CoAsO4 (C2/m), at 2 GPa
functional: evGW0@PBEsol
calculated smallest direct gap: 2.905 eV

W3Hf2Ta (P4/mmm)
functional: PET-OMat-S (machine-learned potential)
volume per atom: 18.1 Å3/atom